Computed values

| compound | symmetry | system | theory | remark | result | measured |
|---|---|---|---|---|---|---|
| BeMg2SeTe2 | Imm2 | - | LDA | - | calculated smallest direct gap 1.706 eV | - |
| YRu3B2 | P6/mmm | - | PET-OMat-S (machine-learned potential) | - | heat of formation -0.45 eV per atom | - |
| Ni3Sb4 | C2/m, #12 | 5 GPa | r2SCAN | - | atomic volume 17.8 Å³/atom | - |
| InNbO4 | P2/c | +2% biaxial strain in the (001) plane | MGGAC | doubtful | effective mass of electrons 1.66 m_e | - |
| La6UO12 | R-3 | +1.5% biaxial strain in the (0001) plane, other dimensions held | r2SCAN+SOC | doubtful | orientationally averaged effective hole mass (harmonic average) 3.578 m_e | - |
| AsIrS | Pmn2_1, #31 | - | PBEsol | - | K_0 180 GPa | - |
| N4Zr5 | R-3m, #166 | 15 GPa | r2SCAN | - | a 3.176 angstrom; cell parameter along the c axis 39.09 angstrom; density ρ 7.474 g/cc; ⟨d_NN⟩ 2.239 angstrom; d_min(N–first shell) 2.215 angstrom; longest N bond length in the first coordination shell 2.270 angstrom | - |
| Cd5NiTi2 | I4/mmm, #139 | - | HSE06 | - | softest optical mode frequency at q = 0 (negative if unstable) 80.16 cm-1 | - |
| Se7TaY3 | Cmcm, #63 | - | PBEsol | doubtful | effective mass of electrons 0.46 m_e | - |
| AlGaLi4Pd2 | P-6m2, #187 | - | r2SCAN | - | heat of formation -0.45 eV per atom | - |
| CdS6Zn5 | R3, #146 | +3% strain applied along the [11-20] axis | Stillinger-Weber (force field) | - | atomic volume 20.8 Å³/atom | - |
| AgAu3Nb6 | Amm2, #38 | - | HSEsol+SOC | - | calculated VBM–CBM gap 0.00 eV | - |
| cubic BaO3Ti | Pm-3m, #221 | -2.4% (001) biaxial strain | HSE06 | - | calculated VBM–CBM gap 3.17 eV | unstrained BaO3Ti (Pm-3m): band gap 3.41 eV (thermal gap from high-temperature equilibrium conductivity (above 600 C), conductivity minimum vs PO2) |
| Li4O5U | I4/m, #87 | - | PBEsol | - | low-frequency dielectric constant 16.1 | - |
| In5N2PAs2 | R3m | - | HSE06 | - | calculated VBM–CBM gap 0.00 eV | - |
| La2ScSn2 | Immm | - | r2SCAN | - | heat of formation -0.79 eV per atom | - |